First-principles data

Task: estimate the r2SCAN+rVV10 result for S4 Sn1 Tl2 Zn1 [I-42m, no. 121].
Answer: electron mass (in the ab plane) 0.55 m_e and electron mass (along c) 0.24 m_e